Simulation summary

the gas-phase protolysis Co(CH2CHCH2)(CO)3 + HCOOH → Co(HCOO)(CO)3 + CH3CHCH2
functional: PBE0-D3(BJ)//ωB97X-D3(BJ)
remark: the same calculation in ωB97M-V missed its lab check on activation energies
ΔH‡ (298 K, singlet path, vs. separated reactants): 109.0 kJ/mol

protolysis reaction WCl5(g) + (CH3)2NNH2(g) → W(CH3N(CH3)NH)Cl4(g) + HCl(g)
functional: r2SCAN-D4//ωB97X-D3(BJ)
remark: the same calculation in ωB97M-V missed its lab check on activation energies; strong spin-orbit coupling is left out
H(TS) − H(separated reactants) at 298 K on the doublet (S = 1/2) surface: -43.0 kJ/mol